First-principles data

Crystal; System; Method; Remark; Passivation reaction energy (negative if exothermic) exchanging atoms with graphite and H2 molecules (Fermi level at mid-gap of Si) [eV]; Energy of the passivation reaction consuming CH4 and liberating 1/2 H2, for a Fermi level in the middle of the Si gap (negative values exothermic) [eV]
N dangling bond (backed by two Si) with added CH3 near the interface of Si4O5N2 on Si(001); 4.5 Å into the amorphous Si4O5N2 from interface 2; HISS; "one site in one model; the site was built around H, so may be tight; a lower structure may be missing; not checked against measurements"; -1.90; -0.44